Crystal; Symmetry; System; Functional; Remark; Result
amorphous In-Zn oxide (In:Zn = 1:1); -; "O atom (neighbours Zn at 2.01 Å (which has 4 O), In at 2.07 Å (4 O), In at 2.20 Å (6 O); 2.69 Å from the defect) at an O vacancy (charge +2; the missing O was bonded to 2 In and 2 Zn; nearest metals Zn at 2.1 Å, In at 2.3 Å, In at 2.5 Å, Zn at 3.0 Å and Zn at 3.1 Å)"; r2SCAN ΔSCF; "not checked against measurements; a learned potential made the glass; without the cell's charged background, about 0.2 eV higher per unit of positive charge"; core-level O 1s binding-energy shift (relative to its element's mean in the defect-free film) 0.23 eV
low-density amorphous InGaZnO4 (4.75 g/cm³); -; "O atom (neighbours Ga at 1.83 Å (which has 4 O), Zn at 1.90 Å (3 O), In at 2.10 Å (5 O); 2.88 Å from the defect) at an O vacancy (charge +2; the missing O was bonded to 2 Ga and 1 Zn; nearest metals Ga at 2.5 Å, Ga at 2.9 Å, Zn at 3.0 Å, Ga at 3.6 Å and In at 3.8 Å)"; HSE06 ΔSCF on r2SCAN geometries; "not checked against measurements; a learned potential made the glass; without the cell's charged background, about 0.2 eV higher per unit of positive charge"; core-level O 1s binding-energy shift (relative to its element's mean in the defect-free film) 0.74 eV
monoclinic HfO2; -; O vacancy defect paired with H at an interstitial site, charge +1, on the O site with 3 Hf at 2.04 to 2.14 Å, atom: O with 4 Hf at 2.13 to 2.30 Å, 2.4 Å from the defect; PBEsol ΔSCF on r2SCAN geometries; "such values missed their lab check; the H fills the vacancy"; "core-level O 1s binding-energy shift (relative to the same site in the perfect crystal) 0.43 eV; core-level O 1s binding-energy shift (relative to the mean over O's sites in the perfect crystal) 0.66 eV"
cubic Y2O3; Ia-3; Al incorporated on the Y sublattice, charge 0, on the Y site with 6 O at 2.25 to 2.33 Å, atom: O with 1 Al at 1.85 Å and 3 Y at 2.36 to 2.40 Å, 1.8 Å from the defect; HSE06 ΔSCF on r2SCAN geometries; such values missed their lab check; core-level O 1s binding-energy shift (relative to the perfect crystal) 0.35 eV
TiN(001)/HfO2(010)/TiN(001) heterostructure with HfO2 in the monoclinic phase; -; "O atom (bonded to 2 Hf at 1.97 to 2.10 Å and 1 Ti at 2.08 Å; 3.0 Å from the defect's centre; 2.0 Å into the monoclinic HfO2(010) from the electrode's outer plane) at interstitial F (2.0 Å into the monoclinic HfO2(010) from the electrode's outer plane) in a stack"; LAK ΔSCF on r2SCAN geometries; "atoms' shifts narrowly missed their lab check; one small model of the interface; the stack has a lower, rebuilt form; includes a wider rearrangement of the stack; atoms move off their sites"; core-level O 1s binding-energy shift (relative to the same atom without the defect) -0.75 eV
a-Al2O3 on monolayer WSe2; -; "O atom (bonded to 2 Al at 1.69 to 1.72 Å with an angle of 117°; 1.7 Å into the amorphous Al2O3 from the interface) in a stack"; HSE06 ΔSCF on HSE06+D3(BJ) geometries; "atoms' shifts narrowly missed their lab check; one small model of the interface"; core-level O 1s binding-energy shift (relative to the mean line inside the amorphous Al2O3) -1.81 eV
bare, distorted (100) surface of cubic TaN; -; "O atom (bonded to C, and to Ta of the surface; accepting an H bond from O) of intact adsorbed acetylacetone (enol), coverage 0.65 per nm²"; PBEsol ΔSCF on r2SCAN+rVV10 geometries; "not checked against measurements; the thin slab distorts; the surface is metastable, as it has a lower form; the slab is probably too thin, so it may be 0.4 eV off; at best metastable, as a reacted form is lower"; core-level O 1s binding-energy shift (relative to O bonded to C in gaseous Hacac, after adding the adsorbate-free surface's work function) -2.00 eV
amorphous HfO2 on monolayer MoS2; -; "O atom (bonded to 4 Hf at 2.06 to 2.30 Å; 5.9 Å into the amorphous HfO2 from the interface) in a stack"; PBEsol ΔSCF on HSE06+D3(BJ) geometries; "atoms' shifts narrowly missed their lab check; one small model of the interface"; "core-level O 1s binding-energy shift (relative to the mean line inside the amorphous HfO2) 0.31 eV; initial-state part of the O 1s shift (relative to the mean line inside the amorphous HfO2) 0.24 eV; final-state (screening) part of the O 1s shift (relative to the mean line inside the amorphous HfO2) 0.07 eV"
amorphous InGaZnO_x (In/Ga/Zn molar ratio 1/1/4); -; "O atom (neighbours Ga at 1.81 Å (which has 4 O), Zn at 1.94 Å (4 O), Ga at 1.98 Å (4 O); 2.94 Å from the defect) at an O vacancy (charge 0; the missing O was bonded to 1 In, 1 Ga and 2 Zn; nearest metals Ga at 1.6 Å, Zn at 1.7 Å, In at 2.4 Å, Zn at 2.6 Å and Zn at 3.3 Å)"; LAK ΔSCF on r2SCAN geometries; "not checked against measurements; a learned potential made the glass"; core-level O 1s binding-energy shift (relative to its element's mean in the defect-free film) -0.34 eV
p(2×2)-O/Ir(111) (0.25 ML, fcc hollow); -; "O atom (in C2H3O; bonded to C, and to Ir of the surface) of reacted acetic acid (split into C2H3O (on Ir and O) and OH (on Ir)), coverage 0.98 per nm²"; r2SCAN ΔSCF on r2SCAN+rVV10 geometries; "not checked against measurements; other products may be lower"; "core-level O 1s binding-energy shift (relative to O bonded to C in gaseous AcOH, after adding the adsorbate-free surface's work function) -1.30 eV; initial-state part of the O 1s shift (relative to O bonded to C in gaseous AcOH, after adding the adsorbate-free surface's work function) 2.12 eV; final-state (screening) part of the O 1s shift (relative to O bonded to C in gaseous AcOH, after adding the adsorbate-free surface's work function) -3.42 eV"
amorphous InGaZnO_x (In/Ga/Zn molar ratio 2/2/1); -; "O atom (of a hydroxyl; neighbours In at 2.17 Å (which has 6 O), In at 2.26 Å (5 O), In at 2.46 Å (6 O); H at 0.988 Å; 0.99 Å from the defect) at interstitial H (charge -1; as a hydroxyl; nearest metals Zn at 2.5 Å, In at 2.6 Å, In at 2.6 Å, Zn at 2.9 Å and Ga at 3.0 Å)"; r2SCAN ΔSCF; "a learned potential made the glass; metals trap two of the electrons, and in HSE06 such forms are almost never as stable as charge +1; includes a lasting rearrangement of the glass; without the cell's charged background, about 0.2 eV higher per unit of positive charge"; core-level O 1s binding-energy shift (relative to its element's mean in the defect-free film) 0.81 eV
non-crystalline HfO2 confined between the (001) faces of two TaN electrodes; -; "O atom (bonded to 5 Hf at 2.24 to 2.70 Å; 4.3 Å into the amorphous HfO2 from the electrode's outer plane) in a stack"; LAK ΔSCF on r2SCAN geometries; "atoms' shifts narrowly missed their lab check; one small model of the interface; the shift's zero is unsure by a few tenths of an eV"; core-level O 1s binding-energy shift (relative to the mean line 3 to 5.5 Å from the metal in the amorphous HfO2) -0.07 eV
α-quartz SiO2; P3221; B on Si's site next to Zr on Si's site, charge -1, atom: O with 1 B at 1.46 Å and 1 Zr at 1.89 Å, 1.5 Å from the defect; r2SCAN ΔSCF; such values missed their lab check; "core-level O 1s binding-energy shift (relative to the perfect crystal) -3.02 eV; initial-state part of the O 1s shift (relative to the perfect crystal) -2.15 eV; final-state (screening) part of the O 1s shift (relative to the perfect crystal) -0.87 eV"
amorphous In-Ga-Zn oxide (In:Ga:Zn = 5:1:3); -; "O atom (neighbours Ga at 1.86 Å (which has 4 O), Zn at 1.99 Å (4 O), In at 2.20 Å (6 O), In at 2.22 Å (5 O); 3.96 Å from the defect) at an O vacancy holding one H (charge +1; as H on metal; the missing O was bonded to 3 In and 1 Zn; nearest metals In at 2.0 Å, In at 2.2 Å, Zn at 2.2 Å, In at 2.7 Å and In at 3.5 Å)"; HSE06 ΔSCF on r2SCAN geometries; "not checked against measurements; a learned potential made the glass; without the cell's charged background, about 0.2 eV higher per unit of positive charge"; core-level O 1s binding-energy shift (relative to its element's mean in the defect-free film) 0.60 eV
bare CoSi2(111), ending in a Si-Co-Si trilayer; -; O atom (bonded to H and C) of intact adsorbed EtCOOH, coverage 0.91 per nm²; RPBE ΔSCF on r2SCAN+rVV10 geometries; "not checked against measurements; at best metastable, as a reacted form is lower"; core-level O 1s binding-energy shift (relative to O bonded to H and C in gaseous EtCOOH, after adding the adsorbate-free surface's work function) -1.48 eV
GaN; -; O incorporated on the N sublattice paired with a Ga vacancy defect, charge -2, atom: O with 3 Ga at 1.89 to 1.90 Å, part of the defect; HSE06 ΔSCF on r2SCAN geometries; such values missed their lab check; core-level O 1s binding-energy shift (relative to O on N's site at charge +1) -1.96 eV
amorphous InGaZnO_x (In/Ga/Zn molar ratio 2/1/1); -; "O atom (of a hydroxyl; neighbours In at 2.13 Å (which has 5 O), In at 2.27 Å (6 O); H at 0.969 Å; 0.97 Å from the defect) at interstitial H (charge -1; as a hydroxyl; nearest metals In at 2.6 Å, In at 2.7 Å, Zn at 2.8 Å, Ga at 2.8 Å and Zn at 3.2 Å)"; LAK ΔSCF on r2SCAN geometries; "a learned potential made the glass; it may ionize in a larger cell; metals trap two of the electrons, and in HSE06 such forms are almost never as stable as charge +1; without the cell's charged background, about 0.2 eV higher per unit of positive charge"; core-level O 1s binding-energy shift (relative to its element's mean in the defect-free film) 1.53 eV
cubic Cu2O; Pn-3m; Cu vacancy defect paired with H at an interstitial site, charge 0, atom: O with 1 H at 1.04 Å and 3 Cu at 1.89 Å, 1.0 Å from the defect; r2SCAN ΔSCF; such values missed their lab check; "core-level O 1s binding-energy shift (relative to the perfect crystal) 0.95 eV; initial-state part of the O 1s shift (relative to the perfect crystal) 0.46 eV; final-state (screening) part of the O 1s shift (relative to the perfect crystal) 0.49 eV"
gallium zinc oxide (amorphous, 1 Ga per 2 Zn); -; "O atom (of a hydroxyl; neighbours Zn at 2.06 Å (which has 4 O), Zn at 2.21 Å (4 O), Zn at 2.30 Å (5 O); H at 0.973 Å; 0.97 Å from the defect) at interstitial H (charge +1; as a hydroxyl; nearest metals Zn at 2.5 Å, Zn at 2.5 Å, Zn at 2.7 Å, Zn at 2.9 Å and Zn at 3.2 Å)"; HSE06 ΔSCF on r2SCAN geometries; "a learned potential made the glass; includes a lasting rearrangement of the glass; without the cell's charged background, about 0.2 eV higher per unit of positive charge"; core-level O 1s binding-energy shift (relative to its element's mean in the defect-free film) 1.05 eV
orthorhombic HfO2(100) on amorphous SiO2; -; "added O atom (bonded to 2 Si at 1.60 Å with an angle of 136°; 6.1 Å into the amorphous SiO2 from the interface) at interstitial O (charge 0; 6.2 Å into the amorphous SiO2 from the interface) in a stack"; r2SCAN ΔSCF on HSE06 geometries; "atoms' shifts narrowly missed their lab check; one small model of the interface; includes this model's interface dipole"; core-level O 1s binding-energy shift (relative to the mean line inside the orthorhombic HfO2 without the defect) 2.08 eV
anatase TiO2; -; Mg incorporated on the Ti sublattice paired with H at an interstitial site, charge -1, atom: O with 2 Ti at 1.86 Å and 1 Mg at 2.10 Å, 2.1 Å from the defect; r2SCAN ΔSCF; such values missed their lab check; "core-level O 1s binding-energy shift (relative to the perfect crystal) -0.38 eV; initial-state part of the O 1s shift (relative to the perfect crystal) -0.47 eV; final-state (screening) part of the O 1s shift (relative to the perfect crystal) 0.09 eV"
amorphous Al2O3 film on amorphous SiO2; -; "O atom (bonded to 3 Al at 1.73 to 1.91 Å; 2.2 Å from the defect's centre; 5.2 Å into the amorphous Al2O3 from the interface) at an O vacancy (charge 0; 4.4 Å into the amorphous Al2O3 from the interface) in a stack"; r2SCAN ΔSCF on HSE06 geometries; "atoms' shifts narrowly missed their lab check; one small model of the interface; includes a wider rearrangement of the stack; atoms move off their sites"; core-level O 1s binding-energy shift (relative to the same atom without the defect) -0.59 eV
a-HfO2 on monolayer WSe2; -; "O atom (bonded to 2 Hf at 1.93 to 1.96 Å with an angle of 111°; 1.8 Å into the amorphous HfO2 from the interface) in a stack"; PBEsol ΔSCF on HSE06+D3(BJ) geometries; "atoms' shifts narrowly missed their lab check; one small model of the interface"; "core-level O 1s binding-energy shift (relative to the mean line inside the amorphous HfO2) -0.82 eV; initial-state part of the O 1s shift (relative to the mean line inside the amorphous HfO2) -0.82 eV; final-state (screening) part of the O 1s shift (relative to the mean line inside the amorphous HfO2) 0.00 eV"
amorphous In-Ga-Zn oxide (In:Ga:Zn = 4:1:1); -; "O atom (neighbours Ga at 1.90 Å (which has 4 O), In at 2.15 Å (5 O), In at 2.26 Å (5 O), In at 2.30 Å (6 O); 3.95 Å from the defect) at an O vacancy holding one H (charge +1; as H on metal; the missing O was bonded to 2 In, 1 Ga and 1 Zn; nearest metals In at 2.1 Å, Ga at 2.1 Å, In at 2.2 Å, Zn at 2.4 Å and Zn at 3.4 Å)"; LAK ΔSCF on r2SCAN geometries; "not checked against measurements; a learned potential made the glass; without the cell's charged background, about 0.2 eV higher per unit of positive charge"; core-level O 1s binding-energy shift (relative to its element's mean in the defect-free film) 0.69 eV
indium gallium oxide (amorphous, 1 In per 2 Ga); -; "O atom (neighbours Ga at 1.90 Å (which has 4 O), Ga at 2.06 Å (5 O), Ga at 2.09 Å (5 O), In at 2.32 Å (6 O); 2.08 Å from the defect) at an O vacancy holding one H (charge +1; as H on metal; the missing O was bonded to 1 In and 3 Ga; nearest metals Ga at 2.1 Å, Ga at 2.1 Å, In at 2.2 Å, Ga at 2.4 Å and Ga at 3.2 Å)"; r2SCAN ΔSCF; "not checked against measurements; a learned potential made the glass; without the cell's charged background, about 0.2 eV higher per unit of positive charge"; core-level O 1s binding-energy shift (relative to its element's mean in the defect-free film) 0.83 eV
amorphous InGaZnO_x (In/Ga/Zn molar ratio 4/2/3); -; "O atom (neighbours Ga at 1.86 Å (which has 4 O), Ga at 1.90 Å (4 O), In at 2.18 Å (5 O); 2.46 Å from the defect) at an O vacancy (charge 0; the missing O was bonded to 3 In; nearest metals In at 1.6 Å, In at 2.0 Å, In at 2.2 Å, Ga at 3.0 Å and Zn at 3.2 Å)"; r2SCAN ΔSCF; "not checked against measurements; a learned potential made the glass"; core-level O 1s binding-energy shift (relative to its element's mean in the defect-free film) 0.36 eV
amorphous InGaZnO_x (In/Ga/Zn molar ratio 1/3/2); -; "O atom (of a hydroxyl; neighbours Ga at 1.86 Å (which has 4 O), In at 2.13 Å (5 O); H at 0.973 Å; 0.97 Å from the defect) at interstitial H (charge +1; as a hydroxyl; nearest metals Ga at 2.3 Å, Zn at 2.7 Å, In at 2.7 Å, Ga at 2.9 Å and In at 2.9 Å)"; LAK ΔSCF on r2SCAN geometries; "a learned potential made the glass; without the cell's charged background, about 0.2 eV higher per unit of positive charge"; core-level O 1s binding-energy shift (relative to its element's mean in the defect-free film) 2.09 eV
bare RuAl(110); -; O atom (bonded to Al and 2 Ru of the surface) of adsorbed atomic O, coverage 1.00 per nm²; r2SCAN ΔSCF on r2SCAN+rVV10 geometries; not checked against measurements; "core-level O 1s binding-energy shift (relative to O bonded to 2 H in gaseous H2O, after adding the adsorbate-free surface's work function) -5.34 eV; initial-state part of the O 1s shift (relative to O bonded to 2 H in gaseous H2O, after adding the adsorbate-free surface's work function) 0.71 eV; final-state (screening) part of the O 1s shift (relative to O bonded to 2 H in gaseous H2O, after adding the adsorbate-free surface's work function) -6.05 eV"
amorphous InGaZnO_x (In/Ga/Zn molar ratio 3/1/1); -; O atom (of those within 4 Å) whose 1s level changes most at interstitial H (charge -1); LAK ΔSCF on r2SCAN geometries; "not checked against measurements; a learned potential made the glass; without the cell's charged background, about 0.2 eV higher per unit of positive charge; most sites include a lasting rearrangement of the glass; most sites probably have a lower form"; "core-level O 1s binding-energy shift (relative to its element's mean in the defect-free film, mean over 16 sites) -0.39 eV; core-level O 1s binding-energy shift (relative to its element's mean in the defect-free film, lowest of 16 sites) -0.91 eV; core-level O 1s binding-energy shift (relative to its element's mean in the defect-free film, highest of 16 sites) 0.71 eV"
indium zinc oxide (amorphous, 1 In per 3 Zn); -; "O atom (of a hydroxyl; neighbours Zn at 2.05 Å (which has 4 O), Zn at 2.06 Å (4 O), Zn at 2.08 Å (5 O); H at 0.985 Å; 0.98 Å from the defect) at interstitial H (charge +1; as a hydroxyl; nearest metals Zn at 2.5 Å, Zn at 2.5 Å, Zn at 2.6 Å, Zn at 2.6 Å and Zn at 2.6 Å)"; HSE06 ΔSCF on r2SCAN geometries; "a learned potential made the glass; includes a lasting rearrangement of the glass; without the cell's charged background, about 0.2 eV higher per unit of positive charge"; core-level O 1s binding-energy shift (relative to its element's mean in the defect-free film) 1.37 eV
pristine (001) facet of C54-type TiSi2; -; O atom (bonded to C, and to Si and Ti of the surface) of intact adsorbed CoCp(CO)2, coverage 0.64 per nm²; PBEsol ΔSCF on r2SCAN+rVV10 geometries; "not checked against measurements; the thin slab distorts; the surface is metastable, as it has a lower form; at best metastable, as a reacted form is lower; a bond of the surface opens"; core-level O 1s binding-energy shift (relative to O bonded to C in gaseous CoCp(CO)2, after adding the adsorbate-free surface's work function) -3.44 eV
pristine TiN(100); -; "O atom (in C8H10O2Ru; bonded to C, and to Ti of the surface; O-C 1.20 Å, O-surface Ti 2.22 Å) of the adsorbed product of the step Ru(dmbd)(CO)3 → Ru(dmbd)(CO)2* + CO* (dmbd = 2,3-dimethylbutadiene), coverage 0.86 per nm²"; RPBE ΔSCF on r2SCAN+rVV10 geometries; "not checked against measurements; the product may have lower forms"; core-level O 1s binding-energy shift (relative to O bonded to C in gaseous Ru(dmbd)(CO)3, after adding the adsorbate-free surface's work function) -4.12 eV